- normal spinel MgAl$_2$O$_4$, Ce replacing Al (CeAl): G0W0@r2SCAN + r2SCAN relaxation energies (remark: less sure for a partly filled d or f shell; the host's gap may be too narrow; not converged with the cell's size; not checked against measurements) transition level above valence band (+1/0) 4.49 eV